First-principles data

Formula & Space group & Case & Method & Remark & Result \\
\hline
BeCN2 & I-4m2 & +2% uniaxial strain along [001], other dimensions held & GGA-PBEsol & - & energy relative to the unstrained structure 5.161 meV per atom; uniaxial stress σ (positive in tension) 9.019 GPa \\
RbLiBr2 & Immm & +1.5% uniaxial strain along [100], other dimensions held & r²SCAN & - & energy relative to the unstrained structure 0.653 meV per atom; uniaxial stress σ (positive in tension) 0.437 GPa \\
Mg6TiO8 & Fm-3m & -1.5% strain applied along the [001] axis & MS1 & - & energy relative to the unstrained structure 1.596 meV per atom; uniaxial stress σ (positive in tension) -3.275 GPa \\
ZrTiSe4 & P2/m & +1.5% equibiaxial strain in (100) & rVV10 & - & energy relative to the unstrained structure 3.807 meV per atom; mean in-plane stress σ∥ (positive = tensile) 1.699 GPa \\
B2NP & I-42d & +2% uniaxial strain along [100] & r2SCAN-L & - & energy relative to the unstrained structure 4.660 meV per atom; uniaxial stress σ (positive in tension) 8.990 GPa \\
InTaO4 (indium orthotantalate) & Cmmm & +2% strain applied along the [100] axis & GGA-PBEsol & - & energy relative to the unstrained structure 6.105 meV per atom; uniaxial stress σ (positive in tension) 8.173 GPa \\
LaCuSnS3 & P21/m & (001) in-plane biaxial strain of +2%, no out-of-plane cell relaxation & vdW-DF-cx & - & energy relative to the unstrained structure 5.221 meV per atom; mean in-plane stress σ∥ (positive = tensile) 1.692 GPa \\
MgGeP2 (magnesium germanium diphosphide) & I-42d & strained +1.5% in shear between [100] and [001] & GGA-PBEsol & - & energy relative to the unstrained structure 0.687 meV per atom; shear stress 0.669 GPa \\
CdBe7S5Se3 & P3m1 & +0.5% equibiaxial strain in (0001) & SevenNet-0 (machine-learned potential) & - & energy relative to the unstrained structure 0.364 meV per atom; mean in-plane stress σ∥ (positive = tensile) 0.682 GPa \\
CdZn3Se2Te2 & R3m & +2.25% uniaxial strain along [11-20] & Stillinger-Weber (force field) & - & energy relative to the unstrained structure 2.910 meV per atom; uniaxial stress σ (positive in tension) 1.536 GPa \\
CaAlGa3O7 & P1 & +1% uniaxial strain along [010] & CHGNet 0.3.0 (machine-learned potential) & - & energy relative to the unstrained structure 0.261 meV per atom; uniaxial stress σ (positive in tension) 0.607 GPa \\
In4Sn & C2/m & +1.5% biaxial strain in the (001) plane & GGA-PBEsol & doubtful & energy relative to the unstrained structure 3.217 meV per atom \\
zinc-blende SiGe & - & +1.5% equibiaxial strain in (111) & GGA-PBEsol & - & energy relative to the unstrained structure 5.614 meV per atom; mean in-plane stress σ∥ (positive = tensile) 2.752 GPa \\
Ra2ZrSnO6 & Fm-3m & (001) in-plane biaxial strain of +2%, no out-of-plane cell relaxation & GGA-PBEsol & - & energy relative to the unstrained structure 12.76 meV per atom; mean in-plane stress σ∥ (positive = tensile) 6.580 GPa \\
MgHgZnSe3 & P3m1 & (11-20) in-plane biaxial strain of -3%, no out-of-plane cell relaxation & PET-MAD-S 1.6 (machine-learned potential) & - & energy relative to the unstrained structure 17.76 meV per atom; mean in-plane stress σ∥ (positive = tensile) -3.844 GPa \\
Sn3TeSe5 & R3 & +0.75% equibiaxial strain in (0001) & r2SCAN+rVV10+SOC & - & energy relative to the unstrained structure 1.104 meV per atom; mean in-plane stress σ∥ (positive = tensile) 0.853 GPa \\